Calculated properties

Task: estimate the DFT (r2SCAN) result for In₂Ga₃As₄Sb in I4̄m2 (remark: doubtful: the gap is so narrow that the bands may be crossed or inverted).
Answer: calculated min. direct gap 0.096 eV

Q: What does r2SCAN+rVV10 give for the (001) surface of NaCrF₆ in Fm3̄m (12.2 Å slab) (remark: doubtful: the run may have ended in a false, metastable or unconverged electronic or spin state)?
A: The vacuum work function is 7.98 eV.

Experiment gives bulk HfZr2 (phase not stated) a band gap of 0 eV (a metal, no gap).
Task: estimate the hybrid DFT (HSE06) result for the (10-10) surface of HfZr2 in P6/mmm (12.9 Å film).
Answer: calculated VBM–CBM gap 0.00 eV

Task: estimate the hybrid DFT (HSE06) result for the (101̄0) surface of Mg₂Ni₃As in P6₃/mmc (8.6 Å slab).
Answer: vacuum work function 3.85 eV